DFT results

cubic Ba₂UCuS₆ (Fm3̄m, No. 225) by MGGAC -> electronic DOS in a window of about ±0.2 eV centered on the Fermi energy 0.795 states/eV per atom
trigonal Mn₂GeBr₆ (P3̄1m, No. 162) by rev-vdW-DF2 -> mean atomic volume 27.4 A^3/atom
pyrochlore Pb₂Ta₂O₇ by GGA-PBEsol -> bulk elastic modulus 167 GPa
LaInCaTe3 (Cmcm) by CAM-B3LYP -> theoretical bandgap energy 4.22 eV
monoclinic Al₂W₂O₇ (C2/m, No. 12), P = 10 GPa by r2SCAN meta-GGA -> theoretical bandgap energy 0.00 eV
rhombohedral As₂SSe₂ (R3̄m, No. 166), -1.2% [112̄0] uniaxial strain by HSE06+D3 -> theoretical bandgap energy 0.96 eV; vs experiment: unstrained As2SSe2 (amorphous): optical gap 1.62 eV (298 K, photon energy where absorption coefficient is about 8 cm-1, optical transmission)
monoclinic Au₈Al (C2/m, No. 12) by r2SCAN meta-GGA -> optical reflectivity at a wavelength of 589 nm 71.42 %, 589 nm refractive index 0.905, extinction coefficient at 589 nm 3.005, 193 nm refractive index 1.666, extinction coefficient at 193 nm 1.400
hexagonal Rb₄KNaSb₂ (P6̄m2, No. 187) by r2SCAN meta-GGA -> lattice parameter along the a axis 5.975 Å, c lattice constant 11.48 Å, calculated density 3.029 g/cc, ⟨dNN⟩ 3.616 Å
Ti2ZrMoSe8 (C2/m), +3% biaxial strain in the (100) plane, other dimensions held by HISS -> theoretical bandgap energy 0.00 eV
rhombohedral TlCrF₆ (R3̄, No. 148) by SevenNet-0 (machine-learned potential) -> Voigt–Reuss–Hill shear modulus 18.56 GPa, VRH Young's modulus 39.37 GPa, elastic modulus C11 35.38 GPa, elastic modulus C12 -9.79 GPa, elastic modulus C13 13.77 GPa, elastic modulus C33 47.65 GPa
monoclinic Fe₂Co₂Pd₅Au₃ (Cm, No. 8) by PET-OMat-S (machine-learned potential) -> bulk elastic modulus 151 GPa
tetragonal NaHSe (P4/nmm, No. 129) by M06-HF -> theoretical bandgap energy 7.95 eV
VNb2WSe8 (Pmm2) by r2SCAN+D3(BJ) -> electronic DOS in a window of about ±0.4 eV centered on the Fermi energy 0.311 states/eV per atom, max. atomic spin moment ms 1.399 μ_B
LiAgSO4 (I-4) by MACE-MPA-0 (machine-learned potential) -> Voigt–Reuss–Hill shear modulus 10.43 GPa, VRH Young's modulus 28.81 GPa, elastic modulus C11 55.52 GPa, elastic modulus C12 31.41 GPa, elastic modulus C13 34.77 GPa, elastic modulus C33 48.73 GPa
trigonal NaCaSbCl₆ (P312, No. 149) by TASK (remark: doubtful) -> hole conductivity effective mass (directional harmonic mean) 2.207 m₀
Y2IrPd3 (R-3m), at 12 GPa by r2SCAN meta-GGA -> volumetric strain -6.592 %